First-principles data

With PET-MAD-S 1.6 (machine-learned potential), we obtain for GeSn5C2 in R3m, #160 a formation energy per atom of 0.6 eV per atom. Calculations on Sc2VS4Cl2 in I4/mmm, #139 with PET-OMat-S (machine-learned potential) (remark: without LO-TO splitting) yield a highest optical phonon frequency at Γ of 378 cm⁻¹.